First-principles data

a-SiCN:H (39 at.% H, Si₃₆N₂₂C₂₈H₅₄), reaction Si-C + CH3OH → Si-OCH3 + H-C of one molecule with one Si-C bond, at one 1.9 Å bond picked as typical, with the attacked Si bonded to 1 N and 3 C, and the leaving C to 1 H and 3 Si at angles of 104°, 110° and 121° to the bond; rev-vdW-DF2 on r2SCAN+rVV10 geometries (remark: not checked against measurements; the glass is a bond-switching model); insertion energy of the intact molecule from the gas phase to a site beside the bond in the empty glass -0.51 eV
reactant-side complex along the gas-phase abstraction path from ReF₆ + SiH₃ to ReF₅ + SiH₃F, triplet; ωB97M-V//ωB97X-D3(BJ) (remark: not checked against measurements; strong spin-orbit coupling is left out); relative enthalpy ΔH at 298 K (isolated reactants taken as zero) 0.6 kJ/mol
clean (111) surface of copper, reaction [C5H7O2]* + HfCp(NMe2)3 → NMe2* + [C5H7O2]Hf(C5H5)(NMe2)2* (HfCp(NMe2)3 = (cyclopentadienyl)tris(dimethylamido)hafnium) at a full inhibitor layer of acetylacetone (enol) (bound by Hacac → C5H7O2* + ½ H2; 2.7 per nm²), 1.48 nm² cell; r2SCAN+rVV10 (remark: not checked against measurements; an unconfirmed saddle); energy of the transition state with respect to the separated reactants 0.72 eV; activation barrier from the adsorbed state 1.43 eV
rearranged model of free-OH-bearing amorphous SiO₂ with HCl adsorbed at an areal density of 5.5 nm⁻², 1.45 nm² cell; RPBE//r2SCAN+rVV10 (remark: a rebuilt layer, which a real surface needn't reach; one patch of a glass that a learned potential made); change in the vacuum level from the unmodified surface, with potentials aligned deep in the slab 0.33 eV
N₂O on an a-Si₃N₄ slab with 4.3 NH₂ and 4.3 NH per nm², coverage 0.86 per nm², intact; r2SCAN+rVV10 (remark: one small patch, and a learned potential made the glass; the surface is metastable, as it has a lower form); Bader net charge on the adsorbed molecule or its fragments -0.03 e; ΔE_vac on adsorption 0.09 eV
methylated silica glass (SiCOH) with three Si atoms per methyl group (simulation cell Si₃₀C₁₀O₅₅H₃₀), reaction Si-CH3 + HF → Si-F + CH4 of one molecule with one Si-CH3 bond, at one 1.83 Å bond picked as typical, with the attacked Si bonded to 3 O and 1 C, and the leaving C to 3 H and 1 Si at angles of 110°, 110° and 112° to the bond; transition-state theory on r2SCAN+rVV10 (remark: not checked against measurements; the glass is a bond-switching model; no tunnelling or back reaction); log10 of the attempt frequency in s⁻¹ at 25 °C, including the zero-point energy factor 13.5; log10 of the reaction rate constant k in s⁻¹ at 400 °C, starting from the molecular precursor state beside the bond -1.1; decadic logarithm of the rate in s⁻¹, normalised per bond, with the dissolved molecules in equilibrium with 1 bar of gas at 400 °C -4.7; log10 of the attempt frequency in s⁻¹ at 400 °C, including the zero-point energy factor 12.6; log10 of the reaction rate constant k in s⁻¹ at 900 °C, starting from the molecular precursor state beside the bond 4.4; decadic logarithm of the rate in s⁻¹, normalised per bond, with the dissolved molecules in equilibrium with 1 bar of gas at 900 °C -0.3
a-InGaZnO₄ (cooling rate 3 K/ps), O atom (bonded to 2 In and 1 Ga; 3.50 Å from the defect) at an O vacancy (charge +2; the missing O was bonded to 3 In; nearest metals In at 2.3 Å, In at 2.6 Å, In at 2.7 Å, Ga at 2.8 Å and Ga at 3.1 Å); DFT (r2SCAN) (remark: not checked against measurements; a learned potential made the glass; without the cell's charged background, about 0.2 eV higher per unit of positive charge; with the core hole its sign may differ); initial-state O 1s core-level binding energy shift relative to the O average in the defect-free film 0.19 eV; initial-state contribution to the O 1s binding energy shift, referenced to the same atom with no defect present 0.39 eV
dissociation of Al(N(CH₃)₂)F₂* into AlF₂* and N(CH₃)₂* on Al-terminated Al₃Ti(110); r2SCAN+rVV10//rev-vdW-DF2 (remark: this method puts whole depositions too far uphill); reaction energy relative to isolated adsorbed species, without coadsorbate interactions 0.45 eV
additional iridium atom in the amorphous HfSiO₄ matrix, charge +2, Fermi level at mid-gap, mean over cells' lowest sites; DFT (r2SCAN) (remark: not checked against measurements; a learned potential made the glass); insertion energy relative to bulk Ir 4.27 eV; solution energy relative to a free Ir atom -2.83 eV
Al₃V (space group I4/mmm, No. 139), random substitution of vanadium by aluminum, D022 structure, 6.2 per 100 lattice sites, or 25% of the V sites; LDA on PBEsol geometries; Fermi-level DOS per atom 0.37 states/(eV atom)
clean 2×1-reconstructed Si(001) surface, band of the antisymmetric B-H stretch of BH2 bonded to Si (one mode per cell) at the reacting site after the step BH3(g) → BH2* + H* (at the two atoms of one dimer (bare Si and bare Si)), 2.4 nm² cell; r2SCAN+rVV10 (remark: the product may have lower forms); ⟨d⟩ of the stretching bonds 1.194 Å; Cartesian force constant of the bonded pair projected onto the bond axis 22.2 eV/Å²
H transfer from NH₃* to hfac* to form Hhfac* and NH₂* on the Rh(111) surface, Hhfac: hexafluoroacetylacetone (enol), hfac: hexafluoroacetylacetonate; harmonic transition-state theory on RPBE//rev-vdW-DF2; log10 of the reverse reaction rate per site in s⁻¹ at unit coverages and 300 °C 8.8
pristine MgO(100), surface O atom (bonded to C of the adsorbate; 3.5 Å above the adsorbate-free surface's top heavy atom) beside reacted CF2 (split into CO (with O from the slab, on Mg) and 2 × F (on Mg)), coverage 0.71 per nm²; HSE06 ΔSCF on r2SCAN+rVV10 geometries (remark: its lab check passed, but had no case like this; other products may be lower; less sure, as electrons probably drifted into a level that the hole pulls down); BE(O 1s) relative to E_vac of the surface prior to adsorption (single-line experimental calibration) 539.24 eV; O 1s binding energy shift relative to the substrate peak 5.54 eV
gaseous BH2Et, name: ethylborane; ωB97X-D3(BJ); centre-to-ligand B–H distance 1.200 Å; centre-to-ligand B–C distance 1.558 Å; minimum C-B-H angle 120 °; largest ∠C–B–H 121 °; hydrogen–boron–hydrogen angle 118 °
CW (space group P6̄m2, No. 187), Ru solute, rich limits set by the pure elements or spontaneous vacancies, ignoring other compounds; DFT (r2SCAN) (remark: this method missed its lab check; this route is in doubt); Q (V_C mechanism, equilibrium, W-rich, from the most stable site) 10.99 eV; equilibrium activation energy Q for diffusion via C vacancies in the C-rich limit, measured from its lowest-energy site 12.37 eV
peroxide defect formed by hole self-trapping (charge state +2) in amorphous In-Ga-Zn-O (In:Ga:Zn = 2:3:1), on atoms within a few Å of an O site at the top of the valence band, originally bonded to Ga at 1.90 Å, Zn at 1.96 Å, In at 2.09 Å, Fermi level at the conduction band minimum, against the perfect film; DFT (r2SCAN) (remark: a learned potential made the glass; not checked against measurements, and a related check on crystals missed; one site in one model); E_f (q = +2) 3.16 eV